{"compound": "AlPd6Y2", "space_group": "No. 12", "method": "MACE-MPA-0 (machine-learned potential)", "lowest zone-center optical phonon frequency (negative if imaginary) [cm-1]": 45.60}
{"compound": "CaSrSe4", "space_group": "No. 12", "method": "HSE06", "calculated band-gap energy [eV]": 0.00}
{"compound": "TaMo8", "space_group": "I4/mmm", "system": "at 3 GPa", "method": "PBEsol", "cell volume per atom [Å³ per atom]": 15.4}
{"compound": "Zn6AuRuSr2", "space_group": "No. 12", "method": "HSE12s", "remark": "doubtful", "electronic density of states near the Fermi level (within about 0.2 eV) [states/eV per atom]": 0.303}
{"compound": "β-indium monoselenide", "system": "+2% [0001] uniaxial strain, lateral dimensions fixed", "method": "rVV10", "strain energy E_s [meV atom⁻¹]": 1.304, "longitudinal stress in uniaxial tension (+) or compression (−) [GPa]": 0.640}
{"compound": "CaTe2O5", "space_group": "No. 15", "method": "WC", "remark": "doubtful: it includes the strain energy of another functional's geometry", "formation energy [eV per atom]": -1.68}
{"compound": "Ba2GeS3", "space_group": "No. 15", "method": "r²SCAN", "⟨d_NN⟩ (Ba site, 6-fold coordination) [Å]": 3.157}
{"compound": "AgCdY10", "space_group": "No. 65", "method": "PBEsol", "calculated band-gap energy [eV]": 0.00}